Simulation summary

We ran DFT-r2SCAN on NiBaSi₃ [Cmcm] and found that its density of states at the Fermi level is 0.37 per eV per atom. When In₃Ni₂Y₂ [C2/m] is calculated with DFT-r2SCAN, the density of states at the Fermi level is 0.80 per eV per atom. When Ru₂PrP₂ [I4/mmm] is calculated with DFT-r2SCAN, the density of states at the Fermi level is 0.39 per eV per atom. When ZnZrHf₄ [P4/mmm] is calculated with DFT-r2SCAN, the density of states at the Fermi level is 1.10 per eV per atom. When Pt₂LaCa₃ [Pmc2₁] is calculated with DFT-r2SCAN, the density of states at the Fermi level is 0.70 per eV per atom. We ran DFT-r2SCAN on Ni6ZnP3 [Cmc21] and found that its density of states at the Fermi level is 0.36 per eV per atom. We ran DFT-r2SCAN on ZnAu₂Cu [I4/mmm] and found that its density of states at the Fermi level is 0.26 per eV per atom. When Al₃Ga₂SrBa₂ [P6₃/mmc] is calculated with DFT-r2SCAN, the density of states at the Fermi level is 0.46 per eV per atom. We ran DFT-r2SCAN on Ni₃La₂ [Cmcm] and found that its density of states at the Fermi level is 0.80 per eV per atom. When InRu₃V₂ [P4/mmm] is calculated with DFT-r2SCAN, the density of states at the Fermi level is 0.76 per eV per atom. When LaNb2N3 [Immm] is calculated with DFT-r2SCAN, the density of states at the Fermi level is 0.39 per eV per atom. We ran DFT-r2SCAN on In₃Ni₂La₃ [C2/m] and found that its density of states at the Fermi level is 0.61 per eV per atom.